Co3Fe2Ge (No. 164) | DFT-PBEsol | phonon-limited resistivity along the most conductive direction at 300 K: 6.75 μΩ cm | average transport spin polarization P (phonon scattering only): 95 % | abs(mean current spin polarization), e–ph scattering only: 95 % | maximum spin polarization of the phonon-limited current over all directions: 96 %
PdRh (No. 166) | DFT-PBEsol | phonon-limited resistivity along the most conductive direction at 300 K: 9.79 μΩ cm | ρ_max/ρ_min over crystal directions: 1.17 | ρ_ph(77 K) from Ziman's resistivity formula: 1.43 μΩ cm | phonon-limited temperature coefficient of resistivity α (300 K): 0.366 % per K | Drude relaxation time at 300 K: 10.1 fs | PBEsol plasma energy: 6.86 eV
Ta2YN4 (No. 63) | DFT-PBEsol | phonon-limited resistivity along the most conductive direction at 300 K: 65.94 μΩ cm | ρ_max/ρ_min over crystal directions: 4.46 | ρ_ph(77 K) from Ziman's resistivity formula: 17.85 μΩ cm | phonon-limited temperature coefficient of resistivity α (300 K): 0.400 % per K | Drude relaxation time at 300 K: 4.9 fs | PBEsol plasma energy: 2.86 eV
MoGeSi (No. 129) | DFT-r2SCAN | phonon-limited resistivity along the most conductive direction at 300 K: 11.98 μΩ cm
YAgBi2 (P4/nmm) | DFT-PBEsol | phonon-limited resistivity along the most conductive direction at 300 K: 15.38 μΩ cm | ρ_max/ρ_min over crystal directions: 2.29 | ρ_ph(77 K) from Ziman's resistivity formula: 4.03 μΩ cm | phonon-limited temperature coefficient of resistivity α (300 K): 0.343 % per K | Drude relaxation time at 300 K: 11.7 fs | PBEsol plasma energy: 4.70 eV
strontium digallide (No. 191) | DFT-PBEsol | phonon-limited resistivity along the most conductive direction at 300 K: 25.41 μΩ cm | ρ_max/ρ_min over crystal directions: 2.29 | ρ_ph(77 K) from Ziman's resistivity formula: 5.94 μΩ cm | phonon-limited temperature coefficient of resistivity α (300 K): 0.351 % per K | Drude relaxation time at 300 K: 10.2 fs | PBEsol plasma energy: 3.91 eV
ZnTi3O (No. 63) | DFT-r2SCAN | phonon-limited resistivity along the most conductive direction at 300 K: 22.73 μΩ cm
3R-calcium digermanide | DFT-r2SCAN | phonon-limited resistivity along the most conductive direction at 300 K: 36.52 μΩ cm